First-principles data

crystal  system  theory  Bader charge of the reacting Cu atom at the transition state [e]  Bader charge of the reacting C atom at the transition state [e]  Bader charge of the reacting S atom at the transition state [e]
clean (111) facet of Cu  reaction C2H5S* → C2H5* + S* at a full inhibitor layer of diethyl disulfide (bound by Et2S2 → 2 C2H5S*; 2.7 per nm²), supercell area of 1.48 nm²  r²SCAN+rVV10  0.25  -0.14  -0.57